{"formula": "B2CCeNi2", "sg": "I4/mmm", "xc": "r2SCAN", "quadrupole coupling size (B) [MHz]": 1.09, "highest NQR line (B) [MHz]": 0.543, "field gradient Vzz (C) [×10²¹ V/m²]": -1.70, "field gradient's asymmetry (C)": 0.00}
{"formula": "Mo2NiTi2", "sg": "I4/mmm", "xc": "r2SCAN", "quadrupole coupling size (Mo) [MHz]": 1.18, "highest NQR line (Mo) [MHz]": 0.353, "field gradient Vzz (Ni) [×10²¹ V/m²]": -0.63, "field gradient's asymmetry (Ni)": 0.00, "quadrupole coupling size (Ni) [MHz]": 2.49, "highest NQR line (Ni) [MHz]": 1.24}
{"formula": "RbCuPdF5", "sg": "Pnma", "xc": "r²SCAN+U", "quadrupole coupling size (Cu) [MHz]": 137, "highest NQR line (Cu) [MHz]": 68.6}
{"formula": "TaNiAs", "sg": "Pnma", "xc": "r2SCAN", "quadrupole coupling size (Ni) [MHz]": 6.08, "highest NQR line (Ni) [MHz]": 3.24, "field gradient Vzz (As) [×10²¹ V/m²]": 5.00, "field gradient's asymmetry (As)": 0.25, "quadrupole coupling size (As) [MHz]": 37.6, "highest NQR line (As) [MHz]": 19.0}
{"formula": "CoMg30O32Zn", "sg": "P4/mmm", "xc": "r²SCAN+U", "quadrupole coupling size (Co) [MHz]": 108, "highest NQR line (Co) [MHz]": 23.1}
{"formula": "CoO7Sr3Ta", "sg": "Aea2", "xc": "r²SCAN+U", "quadrupole coupling size (Ta) [MHz]": 1222, "highest NQR line (Ta) [MHz]": 262}
{"formula": "BaLa2O4", "sg": "Cmcm", "xc": "r2SCAN", "quadrupole coupling size (La) [MHz]": 68.6, "highest NQR line (La) [MHz]": 13.2}
{"formula": "AuNbZn", "sg": "I4mm", "xc": "r2SCAN", "quadrupole coupling size (Zn) [MHz]": 2.77, "highest NQR line (Zn) [MHz]": 0.830}
{"formula": "Br3InMg", "sg": "Pnma", "xc": "r²SCAN+rVV10", "quadrupole coupling size (In) [MHz]": 53.5, "highest NQR line (In) [MHz]": 8.78}
{"formula": "Pt9SbZr2", "sg": "P4/mmm", "xc": "r2SCAN", "quadrupole coupling size (Sb) [MHz]": 79.3, "highest NQR line (Sb) [MHz]": 23.8}
{"formula": "BeRu2V", "sg": "P4/mmm", "xc": "r2SCAN", "quadrupole coupling size (Ru) [MHz]": 57.5, "highest NQR line (Ru) [MHz]": 17.2, "field gradient Vzz (Be) [×10²¹ V/m²]": -0.03}
{"formula": "AlAs3In2", "sg": "I-4m2", "xc": "r²SCAN+rVV10", "quadrupole coupling size (Al) [MHz]": 3.12, "highest NQR line (Al) [MHz]": 0.937}